DFT results

DFT-LDA run on α-CsCl [Pm-3m], (110) surface, 14.4 Å film (remark: doubtful: it includes the strain energy of another functional's geometry) finished: surface energy = 0.27 J/m²
GGA-PBE run on Nb (columbium), (001)-oriented surface, 6.6 Å thick finished: work function = 3.65 eV [experiment: work function = 4.02 eV (bcc, single crystal, (001) face)]
AM05 run on TiPd2Zn [P4/mmm] (remark: doubtful: it includes the strain energy of another functional's geometry) finished: energy of formation = -0.55 eV per atom
MEAM (force field) run on Co2Cu(100) [C2/m], 9.0 Å thick finished: surface energy = 1.68 J/m²
PBE+D3(BJ) run on ordered GaSe0.5S0.5 [P-3m1] finished: volume = 23.0 Å³ per atom
SevenNet-l3i5 (machine-learned potential) run on ordered Zn0.5Cd0.5O [P4/mmm] finished: highest zone-centre vibration of the computed cell = 459.3 cm⁻¹
GGA-PBEsol run on HfTa3Se8 [Pmmm] finished: volume = 23.3 Å³ per atom
GGA-PBEsol run on Bi2O2Se (bismuth oxyselenide) [I4/mmm], (101)-oriented surface, 11.1 Å thick finished: computed band gap = 1.32 eV
RPBE+D3 run on InGaNSb(11-20) [P3m1], 5.8 Å thick finished: electron affinity = 4.43 eV
GGA-PBE run on W6C5(110) [C2/m], 13.1 Å thick finished: work function = 4.33 eV
r²SCAN run on Ga2AsBi [R3m], Sb substituting for As, substitution level 1/13 (remark: doubtful: it includes the strain energy of another functional's geometry) finished: substitution energy = 0.19 eV
DFT-LDA run on hcp germanium(0001), 10.0 Å thick finished: work function = 4.54 eV [experiment: Ge (Fd-3m): work function = 4.4 eV (clean surface)]